First-principles data

We ran DFT (PBEsol) on AgBC4PN3 (R3m) (-2.4% [11-20] uniaxial strain) and found that its total energy per atom referenced to zero strain is 0.517 meV per atom and its uniaxial stress σ (positive in tension) is -0.278 GPa.
When Al3NiAg2Mo2 (P4mm) is calculated with HSE06 hybrid DFT, the formation energy from the elements is 0.1 eV per atom.
When Pb4S2SeTe (R3m) (R3m order with 20% unlike pairs) is calculated with DFT (PBEsol), the V/N is 28 Å3/atom.
We ran PET-OMat-S (machine-learned potential) on Ni2PdHfSi4 (Pm) (-2.4% [001] uniaxial strain) and found that its total energy per atom referenced to zero strain is 1.788 meV per atom and its uniaxial stress σ (positive in tension) is -1.731 GPa.
When CoSrBa2Se6 (Fm-3m) is calculated with BLYP (remark: doubtful: it includes the strain energy of another functional's geometry), the formation energy from the elements is -1.2 eV per atom.
Experiment gives TaS2 (hexagonal) a density of 6.86 g/cm³ (298 K). We ran r2SCAN+D3(BJ) on TaS2 (Fmm2) (Cmm2 starting geometry) and found that its density is 6.898 g/cm³, its mean nearest-neighbour distance is 2.464 angstrom, its lattice parameter along the a axis is 3.328 angstrom, its unit-cell parameter b is 12.36 angstrom, its unit-cell parameter c is 5.736 angstrom and its minimum Ta–neighbor distance d_min is 2.464 angstrom.
When GaRe2C (P6_3/mmc) (external pressure of 10 GPa) is calculated with DFT-LDA, the electronic density of states near the Fermi level (within about 0.2 eV) is 0.787 states/eV per atom.
When CdGeGa2O5 (P3m1) is calculated with MS2, the theoretical smallest direct gap is 1.397 eV.
We ran PET-MAD-S 1.6 (machine-learned potential) on PtAgKF6 (P312) and found that its lowest zone-center optical phonon frequency (negative if imaginary) is 31.24 1/cm.
We ran DFT (PBEsol) on ordered Mg0.5Cd0.5Se (Amm2) (biaxially strained by +0.5% in the (100) plane) and found that its median optical transition energy is 5.266 eV, its total energy per atom referenced to zero strain is 0.068 meV per atom and its ⟨σ∥⟩ (tension positive) is 0.173 GPa.
When HfCuGa (Pnma) is calculated with r2SCAN meta-GGA, the formation energy from the elements is -0.4 eV per atom.
We ran optPBE-vdW on AuRh (I4_1/amd) and found that its electronic density of states near the Fermi level (within about 0.2 eV) is 1.189 states/eV per atom, its average Fermi velocity is 2.758 10⁵ m/s, its spin polarisation near the Fermi level is -17.38 % and its largest atomic spin magnetic moment is 0.864 Bohr magnetons.
We ran PBEsol+DMFT on TiAsSe4 (P2/m) and found that its theoretical energy gap is 0.0 eV.
When InPd2AgAu (R3m) is calculated with r2SCAN meta-GGA, the electronic density of states near the Fermi level (within about 0.2 eV) is 0.391 states/eV per atom.
We ran r2SCAN meta-GGA on CsGeTaS5 (P-1) (external pressure of 1 GPa) and found that its V/N is 26 Å3/atom.
When MnCoFe (Pnma) (uniaxially strained by +2% along [010], zero transverse strain) is calculated with MEAM (force field), the total energy per atom referenced to zero strain is 4.141 meV per atom and the uniaxial stress σ (positive in tension) is 5.546 GPa.
When BiLiRb2F6 (Fm-3m) is calculated with rVV10, the V/N is 16 Å3/atom.
When ZnRhCa2O6 (C2/m) (external pressure of 2.5 GPa) is calculated with HSE06 hybrid DFT, the net magnetic moment μ is 0.3 Bohr magnetons per atom.
When SnZnCuAgTe4 (Aem2) is calculated with HSE06 hybrid DFT, the theoretical energy gap is 0.2 eV.
When Cu3Fe (I4/mmm) is calculated with r2SCAN+rVV10, the formation energy from the elements is 0.1 eV per atom.
We ran RPA@r2SCAN on CoIr3Ge2 (P-6m2) and found that its formation energy from the elements is 0.0 eV per atom.
We ran PET-OMAD-S (machine-learned potential) on kesterite-type ZnCu2GeTe4 (+0.5% [001] uniaxial strain) and found that its V/N is 27 Å3/atom.
We ran HSE06 hybrid DFT on GeSi3C3Sn (P3m1) (-3% uniaxial strain along [0001]) and found that its theoretical energy gap is 0.0 eV.
When Ga2CuHf (Cmcm) is calculated with r2SCAN-L, the electronic density of states near the Fermi level (within about 0.2 eV) is 0.455 states/eV per atom.